Simulation summary

Task: estimate the r2SCAN result for ScRh3B4 (P6_3/m, hexagonal).
Answer: absorption of a small sphere in water (400 to 700 nm) 9.2 μm²/μm³ and absorption of a small sphere in water (700 to 1350 nm) 2.0 μm²/μm³

Q: What does r2SCAN give for Na3H2F (P-3m1, trigonal)?
A: The mean electron effective mass is 0.53 m_e.

Task: estimate the r2SCAN+U+rVV10 result for CuSO4·H2O (P-1, triclinic).
Answer: field gradient Vzz (S) -1.94 ×10²¹ V/m², field gradient's asymmetry (S) 0.77, quadrupole coupling size (S) 3.26 MHz and highest NQR line (S) 1.78 MHz

Task: estimate the r2SCAN result for Fe6Ni5Pt (Cmmm, orthorhombic).
Answer: formation energy -0.14 eV/atom

Task: estimate the r2SCAN result for VFeRu3 (P-1, triclinic).
Answer: largest spin moment within a sphere 2.74 μB

Q: What does r2SCAN give for Y6Ir5Zn (Immm)?
A: The absorption of a small sphere in water (400 to 700 nm) is 24 μm²/μm³ and the absorption of a small sphere in water (700 to 1350 nm) is 4.7 μm²/μm³.

Q: What does r2SCAN+U give for K(UO2)2(C2O4)2(OH)·2H2O (P21/m)?
A: The distance to the next valence band is 0.00 eV.

Task: estimate the r2SCAN result for YPt7Bi2P2 (I4/mmm, tetragonal).
Answer: interband ε2 (3 eV) 14 and interband ε2 (5 eV) 6.8

Q: What does r2SCAN give for Rb5InPb8 (R-3m, rhombohedral)?
A: The hole mass (in the ab plane) is 0.14 m_e and the hole mass (along c) is 7.7 m_e.

Q: What does r2SCAN+rVV10 give for C26H34N2O4S4 (P-1, triclinic)?
A: The formation energy is -0.16 eV/atom.

Task: estimate the r2SCAN result for Y3ZnC (Pnma, orthorhombic).
Answer: resistivity times mean free path along worst axis 55.6 ×10⁻¹⁶ Ω m²

Q: What does r2SCAN give for ZrMnNi6 (P4/mmm)?
A: The resistivity times mean free path along worst axis is 32.1 ×10⁻¹⁶ Ω m² and the spin polarisation of current is 26 %.